Simulation summary

Task: estimate the r2SCAN+rVV10 result for Ga4GeSb2Te in #82.
Answer: modulus of elasticity in shear 34 GPa and E-modulus 85 GPa

Q: What does r2SCAN give for FeAl3Si2 in Pbcn?
A: The modulus of elasticity in shear is 90 GPa and the E-modulus is 217 GPa.